Simulation summary

1. dried amorphous SiO2, with strained, exposed Si and 1.4 free OH per nm², C atom (bonded to 2 H, C and Ru, and to Si of the surface) of intact adsorbed (2,4-dimethylpentadienyl)(ethylcyclopentadienyl)ruthenium, coverage 0.69 per nm²: HSE06 ΔSCF on r²SCAN+rVV10 geometries (remark: its lab check passed, but had no case like this; one small patch, and a learned potential made the glass; the surface is metastable, as it has a lower form) C 1s binding energy (referenced to the vacuum level of the adsorbate-free surface, calibrated to one measured line) 290.99 eV